zinc blende GaN co-doped with 4.17% Li and 8.33% Ti on the cation sites, fully relaxed Ga42Ti4Li2N48 supercell, one special quasi-random structure by LDA (remark: not checked against measurements) => E − Ewz 39.6 meV per formula unit
Ru substituting for Ni at the (111) twin boundary in MnP-type NiSi, 0.88 solute atoms per nm² by LAK + Landauer transport (remark: the same calculation in r2SCAN missed its lab check on pure metals' clean boundaries; may not be converged) => increase in resistance-area product over the clean boundary 0.050 fΩ m², areal resistance 1.67 fΩ m², ⟨R⟩, average electron reflection probability 50.4 %, Landauer conductance per unit area 0.3013 ×10¹⁵ S/m²